We ran PBEsol on an antimony atom occupying a tellurium lattice site in CdHgSTe in R3m (1-in-7 replacement) and found that its calculated highest occupied to lowest unoccupied eigenvalue gap is 0.000 eV. We ran r2SCAN on a neutral indium vacancy (site 2 of 4) in ordered In₀.₈Ga₀.₂As in Cm (30 atoms/cell) and found that its calculated highest occupied to lowest unoccupied eigenvalue gap is 0.000 eV. We ran r2SCAN on Pb substituting for Ga in InGaAsSb in Pmm2 (1 in 8) and found that its calculated highest occupied to lowest unoccupied eigenvalue gap is 0.000 eV. We ran optB88-vdW on ordered Sn₀.₂Si₀.₃Ge₀.₅ in R3m and found that its calculated highest occupied to lowest unoccupied eigenvalue gap is 0.000 eV. We ran PBE on a silicon atom occupying an aluminum lattice site (site 1 of 2) in ordered In₀.₅Al₀.₅N in P3m1 (25% Si doping) and found that its calculated highest occupied to lowest unoccupied eigenvalue gap is 0.000 eV. We ran PBEsol on neutral hydrogen at an interstitial site in ordered Ge₀.₁₂₅Si₀.₈₇₅ in R3m (32 atoms/cell) and found that its calculated highest occupied to lowest unoccupied eigenvalue gap is 0.000 eV. When a silicon atom occupying an antimony lattice site (next to 1 Ga and 3 In) in InGa₃AlSb₅ in Cm (1-in-15 replacement) is calculated with revTPSS, the calculated highest occupied to lowest unoccupied eigenvalue gap is 0.000 eV. We ran PBE+D3 on ordered CdS₀.₅Se₀.₅ in P4/mmm and found that its calculated highest occupied to lowest unoccupied eigenvalue gap is 0.000 eV. We ran PBE on a tellurium atom occupying an antimony lattice site (site 2 of 4) in In₂Ga₃AlSb₆ in Pmm2 (1-in-12 replacement) and found that its calculated highest occupied to lowest unoccupied eigenvalue gap is 0.000 eV. When a neutral Mo vacancy (next to 3 S and 3 Te) in Mo2STe3 in P3m1 (24-atom cell) is calculated with PBEsol0 (remark: doubtful: the moment doesn't fit the electron count, so bands are partly filled on this k-mesh), the calculated highest occupied to lowest unoccupied eigenvalue gap is 0.000 eV, the net μ_spin per cell is 1.5 Bohr magnetons and the maximum spin magnetic moment on a single atom is 0.423 Bohr magnetons. We ran HSEsol on nitrogen at a substitutional site in a sheet of C (5.56% N doping) and found that its calculated highest occupied to lowest unoccupied eigenvalue gap is 0.000 eV. When an indium atom occupying a cadmium lattice site (site 6 of 8) in ordered CdSe₀.₃₇₅Te₀.₆₂₅ in Pm (12.5% In doping) is calculated with LDA, the calculated highest occupied to lowest unoccupied eigenvalue gap is 0.000 eV. We ran HSE06 on Br substituting for Se (6-fold site) in a sheet of Sb4SSe2Te3 (1 in 4) and found that its calculated highest occupied to lowest unoccupied eigenvalue gap is 0.000 eV. When a gold atom occupying a palladium lattice site (8-fold site) in SrZrPd₂Sb₂ in R3m (25% Au doping) is calculated with PBEsol, the calculated highest occupied to lowest unoccupied eigenvalue gap is 0.000 eV. When neutral antisite aluminum on the arsenic sublattice (site 2 of 2) in ordered AlSb₀.₂₅As₀.₇₅ in P4̄2m (biaxially strained by +1.5% in the (001) plane, cell of 64 atoms) is calculated with PBEsol (remark: doubtful: the moment doesn't fit the electron count, so bands are partly filled on this k-mesh), the calculated highest occupied to lowest unoccupied eigenvalue gap is 0.000 eV. We ran PBE on a neutral phosphorus vacancy (site 2 of 2) in In₂NP in R3m (32 atoms/cell) and found that its calculated highest occupied to lowest unoccupied eigenvalue gap is 0.000 eV. We ran HSE06 on a neutral S vacancy (site 1 of 3) in WMoS3Te in P3m1 (24-atom cell) (remark: doubtful: the step to a band edge, which was taken from another method's bands, may not hold here) and found that its calculated highest occupied to lowest unoccupied eigenvalue gap is 0.000 eV. We ran PBE+rVV10L on a neutral Cu interstitial in Hf3S4Se2 in P-3m1 (36-atom cell) and found that its calculated highest occupied to lowest unoccupied eigenvalue gap is 0.000 eV. We ran r2SCAN+rVV10 on In substituting for Hg (next to 3 S and 1 Te) in Hg3S2Te in P3m1 (1 in 12) and found that its calculated highest occupied to lowest unoccupied eigenvalue gap is 0.000 eV. When a lead atom occupying a gallium lattice site in ZB GaAs (1-in-16 replacement) is calculated with PBE+D3(BJ), the calculated highest occupied to lowest unoccupied eigenvalue gap is 0.000 eV. When a neutral native aluminum interstitial in Ga₅AlN₄As₂ in P3m1 (36 atoms/cell) is calculated with PBEsol, the calculated highest occupied to lowest unoccupied eigenvalue gap is 0.000 eV. When a neutral As-on-Al antisite (site 3 of 3) in Ga5Al3As8 in P3m1 (48-atom cell) is calculated with PBEsol, the calculated highest occupied to lowest unoccupied eigenvalue gap is 0.231 eV. We ran PBEsol+D3(BJ) on a neutral phosphorus vacancy (next to 3 Al and 1 Ga) in GaAl₆BP₈ in P4̄2m (32 atoms/cell) and found that its calculated highest occupied to lowest unoccupied eigenvalue gap is 0.000 eV. When Si substituting for P in Al3NPAs in P3m1 (1 in 4) is calculated with LDA, the calculated highest occupied to lowest unoccupied eigenvalue gap is 0.000 eV. We ran LDA on a germanium atom occupying an antimony lattice site (site 2 of 2) in Ga₃As₂Sb in P3m1 (1-in-6 replacement) and found that its calculated highest occupied to lowest unoccupied eigenvalue gap is 0.000 eV. When a neutral phosphorus vacancy in BP in P6₃/mmc (48 atoms/cell) is calculated with r2SCAN+rVV10 (remark: doubtful: the moment doesn't fit the electron count, so bands are partly filled on this k-mesh), the calculated highest occupied to lowest unoccupied eigenvalue gap is 0.000 eV. We ran GFN1-xTB (tight binding) on a neutral native silicon interstitial in ordered Ge₀.₆₂₅Si₀.₃₇₅ in P3m1 (32 atoms/cell) and found that its calculated highest occupied to lowest unoccupied eigenvalue gap is 0.000 eV. We ran LDA on a selenium atom occupying a phosphorus lattice site (site 2 of 2) in In₃P₂As in P3m1 (12.5% Se doping) and found that its calculated highest occupied to lowest unoccupied eigenvalue gap is 0.000 eV. We ran LAK on Ta₂Nb₄AsP₅ in Cm and found that its calculated highest occupied to lowest unoccupied eigenvalue gap is 0.000 eV. We ran rev-vdW-DF2 on an aluminum atom occupying a silicon lattice site in ordered Si₀.₅Ge₀.₅ in R3̄m (-1% biaxial strain in the (0001) plane (cubic {111}), 25% Al substitution) and found that its calculated highest occupied to lowest unoccupied eigenvalue gap is 0.000 eV. We ran PBEsol on a neutral As interstitial in Ga2PAs in P3m1 (36-atom cell) (remark: doubtful: the moment doesn't fit the electron count, so bands are partly filled on this k-mesh) and found that its calculated highest occupied to lowest unoccupied eigenvalue gap is 0.000 eV. We ran PBE0@PBE on a carbon atom occupying a nitrogen lattice site in willemite-II Si₃N₄ in I4̄3d (1-in-16 replacement) and found that its calculated highest occupied to lowest unoccupied eigenvalue gap is 2.970 eV and its maximum spin magnetic moment on a single atom is 0.221 Bohr magnetons.